Computed values

harmonic transition-state theory on r²SCAN+rVV10//rev-vdW-DF2 run on the reaction PhMe* → cyclo[C(CH2)CHCHCHCHCH]* + H* on Mo(110) (remark: the same calculation in rev-vdW-DF2 missed its lab check on barriers) finished: log₁₀ of the forward rate constant k_f (s⁻¹) at 200 °C = 11.6, log₁₀ of the forward rate constant k_f (s⁻¹) at 300 °C = 11.8, log₁₀ of the forward rate constant k_f (s⁻¹) at 400 °C = 12.0, log10 of the reverse rate coefficient in s⁻¹ per surface site at 300 °C, for unit coverages of the reacting species = 3.0, log10 of the probability of reaction per surface impingement from the gas at 300 °C = 0.0
harmonic transition-state theory on r²SCAN+rVV10//rev-vdW-DF2 run on surface reaction Ru(OH)F4* + H* ⟶ RuF4* + H2O* on the Ru(0001) slab (remark: the same calculation in rev-vdW-DF2 missed its lab check on barriers; the saddle is only one stage's, and another may be higher; DFT didn't follow the whole path) finished: log10 of the forward rate constant in site⁻¹ s⁻¹ at 200 °C and unit coverages = 0.1, log10 of the forward rate constant in site⁻¹ s⁻¹ at 300 °C and unit coverages = 2.5, log10 of the forward rate constant in site⁻¹ s⁻¹ at 400 °C and unit coverages = 4.2, log10 of the reverse rate coefficient in s⁻¹ per surface site at 300 °C, for unit coverages of the reacting species = 4.9
harmonic transition-state theory on r²SCAN+rVV10//rev-vdW-DF2 run on surface reaction CH3CH2OH* + F* ⟶ CH3CH2O* + HF* on the Ir(111) slab (remark: the same calculation in rev-vdW-DF2 missed its lab check on barriers; a lower minimum lies just before the saddle) finished: log10 of the forward rate constant in site⁻¹ s⁻¹ at 200 °C and unit coverages = 11.9, log10 of the forward rate constant in site⁻¹ s⁻¹ at 300 °C and unit coverages = 12.2, log10 of the forward rate constant in site⁻¹ s⁻¹ at 400 °C and unit coverages = 12.5
harmonic transition-state theory on optB88-vdW//rev-vdW-DF2 run on reaction Rh(EtCp)* → Rh(cyclo[C(CHCH3)CHCHCHCH])* + H* on Rh(111) precovered with 4.0 N per nm², lateral cell area: 1.01 nm² (remark: the same calculation in rev-vdW-DF2 missed its lab check on clean surfaces' barriers) finished: log₁₀ of the forward rate constant k_f (s⁻¹) at 200 °C = 2.1, log₁₀ of the forward rate constant k_f (s⁻¹) at 300 °C = 3.9, log₁₀ of the forward rate constant k_f (s⁻¹) at 400 °C = 5.2, log10 of the reverse rate coefficient in s⁻¹ per surface site at 300 °C, for unit coverages of the reacting species = 7.5